DFT results

Experimentally, unstrained BaTiO3 (perovskite, P4mm) has a band gap of 3.3 eV (approximate). Calculations on rhombohedral BaTiO3 [R3m] (+1% uniaxial strain along [11-20]) with LDA yield a calculated band gap of 2.13 eV.
With AM05, we obtain for Ba2 Cl2 F1 H1 [#115] a calculated smallest valence-to-conduction band gap at the same k-point of 3.894 eV.
With GGA-PBEsol, we obtain for SnSi7 [P-4m2] (-1.2% biaxial strain in the (001) plane) a cell volume per atom of 21.3 Å3/atom.
Calculations on Pd5 Ta1 [#12] with r2SCAN+rVV10 yield an electronic DOS in a window of about ±0.2 eV centered on the Fermi energy of 0.449 states/eV per atom.
With GGA-PBEsol, we obtain for Ba1 H1 Mg1 Sb1 [#156] a lowest zone-center optical phonon frequency (negative if imaginary) of 89.00 cm^-1, an average ε_∞ of 9.530 and a directionally averaged long-wavelength refractive index of 3.087.
Calculations on CuPN2 [I-42d] (+1.5% uniaxial strain along [110]) with SG4 yield a calculated smallest valence-to-conduction band gap at the same k-point of 1.962 eV.
With OFR2, we obtain for Fe1 Li1 O6 Zr2 [#146] a cell volume per atom of 11.4 Å3/atom.
With LDA, we obtain for ordered Zr0.25Ti0.75S2 [#166] (remark: doubtful: the cell and its end members may not have kept one structure) a mixing enthalpy with respect to Fd-3m TiS2 and Fd-3m ZrS2 of 11.13 meV atom⁻¹.
With MS2, we obtain for zincblende CdTe (+0.8% uniaxial strain along [110]) a strain energy of 0.252 meV atom⁻¹ and a uniaxial stress (tension positive) of 0.308 GPa.
With WC, we obtain for Co1 Fe2 Ir6 [#162] (+4.5% biaxial strain in the (0001) plane) an electronic DOS in a window of about ±0.2 eV centered on the Fermi energy of 1.071 states/eV per atom, a spin polarisation near the Fermi level of -10.20 % and a highest spin magnetic moment among all atomic sites of 2.660 Bohr magnetons.
Calculations on Ba1 Se4 W1 [#141] (-2% biaxial strain in the (001) plane) with r²SCAN yield a cell volume per atom of 35.4 Å3/atom.
With r2SCAN+rVV10+SOC, we obtain for As1 Ga3 N2 [#156] (-2% biaxial strain in the (10-10) plane) an electronic DOS in a window of about ±0.4 eV centered on the Fermi energy of 0.073 states/eV per atom, a strain energy of 9.657 meV atom⁻¹ and an average in-plane stress (σ_xx + σ_yy)/2 (tensile > 0) of -5.494 GPa.